When LuYV2O8 (space group I-4m2) is calculated with DFT (r2SCAN), the energy separation ΔE to the next valence band is 0.06 eV.
We ran r2SCAN+rVV10 on rhombohedral Rb₄PrHo₃Se₈ (space group R-3m) and found that its energy separation ΔE to the next valence band is 0.00 eV.